Within r²SCAN, InZn2Mg3 (#65) is found to have a formation energy of -0.06 eV per atom.
EuMg2OsH8 (P-3m1) was studied in r²SCAN, where its energy above hull equals 0.0 meV/atom, its cohesive energy equals 3.18 eV/atom, its density equals 5.47 g/cm³ and its formation energy with spin-orbit coupling equals -0.477 eV/atom.
Within HSE, Pb2Cu10O4(SeO3)4Cl7 (Cm) is found to have a calculated least direct gap of 2.78 eV and a calculated band gap with spin-orbit coupling of 2.58 eV.
Rh3OsPa4 (#25) was studied in r²SCAN, where its resistivity times mean free path along worst axis equals 19.9 ×10⁻¹⁶ Ω m².
18H-SiC was studied in HSE, where its calculated band gap equals 2.89 eV. In the lab, SiC (2H, P63mc) shows a band gap of 3.3 eV.
BiAgKF5 (#15) was studied in r²SCAN, where its nearest neighbours (Bi–F) equals 2.23 Å, its nearest neighbours (Ag–F) equals 2.31 Å and its nearest neighbours (K–F) equals 2.58 Å.
Within r2SCAN+U, Pu2SrRbI8 (#10) is found to have a sizes of spin moments (with spin-orbit coupling, Pu) of 5.17 μB and a net spin moment (with spin-orbit coupling) of 10.74 μB per formula unit.
Within r²SCAN, Sr3Pd4Ga4 (I-43m) is found to have a volume of 22.1 Å³ per atom.